- C3Si2Ta (P3m1), +1% (11-20) biaxial strain: PBE volume 12.0 Å³ per atom
- AuSbSeTe (P3m1), at the lattice parameters of AgSbSeTe: SevenNet-l3i5 (machine-learned potential) (remark: without LO-TO splitting) highest zone-center phonon 137 cm⁻¹